{"formula": "GaF3(01-12) at its fivefold site", "case": "reaction Ga(OH)3* → Ga vacancy + Ga(OH)3(g) at a top Ga atom (originally bonded to 5 F), 2.01 nm² supercell", "xc": "rev-vdW-DF2//r2SCAN+rVV10", "remark": "not checked against measurements", "E_des(etch product) [eV]": 4.69}
{"formula": "CdF2(111) slab", "case": "reaction CdBr* + F* → Cd vacancy + CdFBr(g) at a top Cd atom (originally bonded to 7 F), 1.50 nm² supercell", "xc": "rev-vdW-DF2//r2SCAN+rVV10", "remark": "not checked against measurements", "E_des(etch product) [eV]": 3.74}
{"formula": "rutile SnO2(110) fluorinated to a coverage of 9.3 F atoms/nm²", "case": "reaction SnH4* → Sn vacancy + SnH4(g) at a top Sn atom (originally bonded to 5 O and 1 F), 1.29 nm² supercell", "xc": "RPBE//r2SCAN+rVV10", "remark": "not checked against measurements; a state may be metastable; sensitive to the slab's thickness; the last uptake includes an O atom's return to its site", "E_des(etch product) [eV]": 0.35}
{"formula": "CuCl2(001) slab", "case": "reaction Cu(PEt3)* + 2 Cl* → Cu vacancy + CuCl2(PEt3)(g) at a top Cu atom (originally bonded to 4 Cl), 1.67 nm² supercell", "xc": "HSE06-D3(BJ)//r2SCAN+rVV10", "remark": "not checked against measurements; a lower magnetic state may exist; a state may be metastable; its electronic state is in doubt", "E_des(etch product) [eV]": 2.65}